Computed values

Formula  Symmetry  Functional  400–700 nm absorption cross section per volume of a sphere in water in the small-particle limit [μm²/μm³]  700–1350 nm absorption cross section per volume of a sphere in water in the small-particle limit [μm²/μm³]
BaY5Zn6  Cmmm, no. 65  r²SCAN  17  6.8
Ca2La3Ni2  C2/m, no. 12  r²SCAN  23  5.3
LiZr3Se6  P-3m1  r2SCAN+rVV10  15  1.3
Mg6NiPt5  Cmmm  r²SCAN  19  4.7
MgRuIrSi  F-43m  r²SCAN  15  14
Zr2In9  P-3m1, no. 164  r²SCAN  12  4.0
Mg4PtAg  C2/m, no. 12  r²SCAN  17  3.5
Zr3CBi  Cmcm  r²SCAN  15  5.9
LaRhIrGa2  P4/nmm, no. 129  r²SCAN  14  5.1
CaPd2InGa  P4/nmm, no. 129  r²SCAN  35  3.6
CaLa3Bi4  Pm-3m, no. 221  r2SCAN+rVV10  12  9.0
MgCuAl  Fmmm, no. 69  r²SCAN  9.7  3.0